crystal  space group  system  method  remark  p contribution to the site's PAW-sphere spin magnetisation [electrons]
alpha-quartz SiO2  P3221  pair made of a B-on-Si substitution and a N-on-O substitution, charge +1, spin 1/2, about C1 symmetry, nucleus: O with 1 N at 1.33 Å and 1 Si at 1.75 Å, 1.33 Å from the atom with the most spin  HSE06  -  0.215
baddeleyite-type HfO2  -  missing O atom, charge -1, spin 1/2, on the O site with 4 Hf at a mean 2.20 Å, about C1 symmetry, nucleus: O with 3 Hf at 2.04 to 2.12 Å, 5.14 Å from the atom with the most spin  HSE06  -  0.002
β-Si3N4  -  pair made of an O interstitial and an O interstitial, charge -1, spin 1/2, about C1 symmetry, nucleus: N with 1 N at 1.36 Å and 2 Si at 1.71 to 2.14 Å, part of the defect and with the most spin  HSE06  -  0.498
wurtzite ZnO  P63mc  pair made of a Mg-on-Zn substitution and a missing Zn atom, charge +1, spin 3/2, about Cs symmetry, nucleus: O with 2 Zn at 1.91 Å and 1 Mg at 1.92 Å, 3.44 Å from the atom with the most spin  HSE06  -  0.114
alpha-Al2O3  R-3c  vacancy of Al, charge +1, spin 1, about C1 symmetry, nucleus: O with 4 Al at 1.86 to 1.99 Å, 2.3 Å from the atom with the most spin  HSE06  the state is in doubt  0.108
sinoite (Si2N2O)  -  antisite O on the N sublattice, charge 0, spin 1/2, about C1 symmetry, nucleus: O with 2 Si at 1.62 to 1.63 Å, 4.4 Å from the atom with the most spin  HSE06  this charge is never the stable one  0.003